First-principles data

CrPd5Au6(001) surface [Immm], 6.0 Å slab by PBEsol (remark: not the ground state) => surface energy σ 1.54 J/m2